First-principles data

Q: What does DFT-PBE give for vacancy-ordered double perovskite Cs$_2$HfCl$_6$?
A: The lowest optical phonon at the zone centre (negative if imaginary) is 34.14 cm⁻¹, the mean electronic relative permittivity is 2.702, the long-wavelength refractive index (mean over directions) is 1.644 and the birefringence (extraordinary less ordinary index) is 0.000.

Q: What does DFT (LDA) give for a sheet of Ge2SSe (+2% biaxial strain in its plane)?
A: The lowest optical phonon at the zone centre (negative if imaginary) is 74.30 cm⁻¹.

Q: What does DFT (LDA) give for cubic Na$_2$S (biaxial ε$_∥$ = -1.6%, (001) plane)?
A: The lowest optical phonon at the zone centre (negative if imaginary) is 196.7 cm⁻¹.

Q: What does PET-OMat-S (machine-learned potential) give for Ge$_3$Si in P3m1 ([0001]–[11-20] shear strain: +4.5%)?
A: The lowest optical phonon at the zone centre (negative if imaginary) is 63.68 cm⁻¹.